| crystal | space group | theory | enthalpy of formation [eV per atom] |
|---|---|---|---|
| PrRuSn | Pnma | DFT-r2SCAN | -0.55 |